Simulation summary

[LAK on r²SCAN geometries] non-crystalline InGaZnO₄, Ga atom (bonded to 4 O at 1.83 to 1.93 Å), sample 7, generated by quenching, no defect introduced (remark: such values missed their lab check; a learned potential made the glass; the sign means little, as η is near 1): C_Q(⁷¹Ga) = 21.7 MHz